Simulation summary

hydrogen-covered (100) face of Si0.5Ge0.5 (2×1 phase, one H bound to each dimer atom), band of the Si-H stretch of SiH bonded to Ge and two Si (mixed with the Si-H stretch of SiH bonded to two Ge and Si; Si-H stretch of SiH bonded to three Ge; one mode per cell), 1.2 nm² cell; GGA-PBEsol (remark: not checked against measurements; one random arrangement of the alloy; rough, from few k-points); IIR per cell (in-plane, x + y): 35 km/mol